Calculated properties

Compound; Space group; Case; Theory; Result
Gd2IrO6; P212121; -; DFT-r2SCAN; formation energy per atom -2.46 eV per atom
KBaBi2Nb3O12; Cm; -; DFT-r2SCAN; "density 6.66 g/cc; cohesive energy (E_coh) 5.75 eV per atom"
hexagonal Y3Th2Sn3 (0001) surface; P6_3/mcm, hexagonal; -; DFT-r2SCAN; workfunction 3.01 eV
Na7AgTe4; P-43m; -; r²SCAN+rVV10; V/N 30.2 Å^3/atom
(NH4)3NaSn4F12; P1; (01-1) surface; DFT-r2SCAN; specific surface energy 0.23 J/m^2
rhombohedral Cd2Al2C (0001) surface; R-3m, rhombohedral; -; DFT-r2SCAN; specific surface energy 0.86 J/m^2
AgIn3Te2Se3; P1; -; r²SCAN+rVV10; magnetization M 0.00 μ_B/atom
triclinic Gd4LuSc3O12; P-1, triclinic; -; DFT-r2SCAN; bulk modulus B 156 GPa